crystal, space group, system, theory, result
Co3NiGeSi3, Amm2, -, AM05, density of electronic states g(E) within roughly 0.4 eV on either side of the Fermi level 0.677 states/eV per atom; near-E_F spin polarization -12.56 %; highest spin moment of any atom 0.269 μB
B2AlAsSb2(11-20) slab, P3m1, 5.7 Å film, DFT (PBEsol), surface energy γ 1.03 J/m^2